Computed values

[Ni(C2H4NO2)(H2O)4]⁺(aq), octahedral, triplet, ligand bound by 1 O on N and 1 carbonyl O, protonated at amide N; ligand, in any protonation state: acetohydroxamate
functional: B3LYP-D4/C-PCM with no outer waters
remark: a structure keeps a stray imaginary mode
bond length from Ni to the ligand's O on N: 2.017 Å
bond length from Ni to the ligand's carbonyl O: 2.044 Å
shortest Ni–O(aqua) bond length: 2.104 Å
maximum Ni–O(water) bond length: 2.126 Å